Calculations on F diffusion along the Σ9 (221)[1-10] symmetric tilt grain boundary in fcc Ir with DFT (r2SCAN) (remark: this method missed its lab check) yield a segregation energy referenced to the solute's lowest-energy site in bulk Ir (negative values favor segregation) of -1.78 eV.